First-principles data

| Formula | Space group | System | Functional | Electronic DOS in a window of about ±0.4 eV centered on the Fermi energy [states/eV per atom] |
|---|---|---|---|---|
| MgAu8Ga2 | P-1 | V_Ga^0 defect, 33-atom cell | MS1 | 0.253 |